Calculated properties

[r²SCAN+rVV10] Nb2Si [I4/mcm]: elongation of the equilibrium shape = 1, flatness of the equilibrium shape = 1.1, share of the equilibrium shape on its main form of face = 39 %, mean surface energy of the equilibrium shape = 2.828 J/m², formation energy of a 5 nm particle = -0.291 eV per atom, sphericity of the equilibrium shape = 0.98
[r²SCAN+rVV10] Ca3AsP [P2_1/c]: elongation of the equilibrium shape = 1.165, flatness of the equilibrium shape = 1.1, share of the equilibrium shape on its main form of face = 28 %, mean surface energy of the equilibrium shape = 0.79 J/m², formation energy of a 5 nm particle = -1.154 eV per atom, sphericity of the equilibrium shape = 0.94